Formula, Space group, Case, Method, Remark, Result
amorphous oxide with a metal composition of In:Ga:Zn = 4:1:1, -, "H atom (neighbours Zn at 1.90 Å (which has 4 O), In at 2.07 Å (5 O), In at 2.11 Å (5 O); nearest O at 2.57 and 2.65 Å) at an O vacancy holding two H (charge +2; as one H on metal and a hydroxyl; the missing O was bonded to 3 In and 1 Zn; nearest metals Zn at 1.9 Å, In at 2.1 Å, In at 2.2 Å, In at 2.4 Å and In at 3.6 Å)", LAK on r²SCAN geometries, "such values missed their lab check, which had only other elements; a learned potential made the glass", nuclear quadrupole coupling constant C_Q of ²H -0.018 MHz; asymmetry parameter η of the electric field gradient tensor 0.73
InGaZnO4, P2/m, "Se on O's site, Ga and Zn ordered in rows, charge +1, spin 1/2, on the O site with 2 Ga and 2 Zn at a mean 2.03 Å, about Cs symmetry, nucleus: In with 6 O at 2.13 to 2.25 Å, 4.65 Å from the atom with the most spin, mean of 2 alike", HSE06, this charge is never the stable one, indium-115 quadrupole coupling constant eQV_zz/h 205 MHz; ηQ 0.53; Voronoi spin population of the atom 0.000 electrons; local s-channel spin population (PAW-sphere projection) -0.001 electrons; d-projected spin magnetization within the atom's PAW sphere 0.001 electrons
Ru, P63/mmc, "freestanding (10-10) thin film (t = 0.47 nm), 4 atomic layers, Ru termination top and bottom, bulk-truncated d12 = 0.78 Å", PBEsol + non-self-consistent spin-orbit coupling on rescaled r²SCAN geometries, -, "electronic density of states at the Fermi energy, N(EF) 1.39 states/(eV atom)"
amorphous oxide with a metal composition of In:Ga:Zn = 4:2:3, -, "In atom (bonded to 6 O; 2.60 Å from the defect) at interstitial H (charge -1; as a hydroxyl; nearest metals Zn at 2.4 Å, In at 2.6 Å, In at 2.6 Å, In at 3.0 Å and In at 3.0 Å)", r2SCAN, "such values missed their lab check, which had only other elements; a learned potential made the glass; it may ionize in a larger cell; metals trap two of the electrons, and in HSE06 such forms are almost never as stable as charge +1; includes a lasting rearrangement of the glass", quadrupole coupling constant C_Q of ¹¹⁵In 246 MHz; asymmetry parameter η of the electric field gradient tensor 0.60
gaseous PH2(NH2), -, name: aminophosphine, binary-encounter-Bethe (BEB) theory on Hartree-Fock orbitals with an ωB97M-V threshold, not checked against measurements, total electron-impact ionization cross section at 70 eV 6.83 Å²; total electron-impact ionization cross section at 100 eV 6.51 Å²; total electron-impact ionization cross section at 200 eV 5.02 Å²; total electron-impact ionization cross section at 500 eV 2.88 Å²; total electron-impact ionization cross section at 1000 eV 1.73 Å²
c-CH2CH2CHCHCH2CHCHCH/Rh(111), -, -, RPBE//rev-vdW-DF2, the same calculation in rev-vdW-DF2 missed its lab check, ΔE_form (ref. CH4(g) and H2(g)) 9.27 eV
"near-interface V_O, monoclinic HfO2(001) on amorphous SiO2", -, "site 3.4 Å inside monoclinic HfO2, counted from interface 1, coordinated to 3 Hf", HSE06, one site in one model; a nearby site is lower; a lower state of another sort isn't counted; this method missed its lab check, effective correlation energy U_eff at charge state 0 1.37 eV
gas-phase dissociation BF3(OMe2)⁺ (in loosely held pieces) → BF2(OMe2) + F⁺, -, -, ωB97M-V//ωB97X-D3(BJ), not checked against measurements, reaction energy for dissociation at 0 K 14.74 eV